When a defect pair of a sulfur-for-nitrogen substitution and a lithium-for-aluminum substitution in wurtzite AlN [P6_3mc] (charge +1, spin 1, about Cs symmetry, nucleus: N with 4 Al at 1.87 to 1.90 Å, 2.91 Å from the atom with the most spin, mean of 2 alike) is calculated with r²SCAN on HSE06 geometries, the quadrupolar coupling constant CQ for nitrogen-14 is 0.07 MHz and the Voronoi spin population of the atom is 0.036 electrons.